Simulation summary

Ru2Co2NiAl5 intermetallic, (11-20) thin film, thickness: approx. 8 Å, indexing: ordered cell; vdW-DF3-opt1; electronic DOS in a window of about ±0.2 eV centered on the Fermi energy: 0.703 states/eV per atom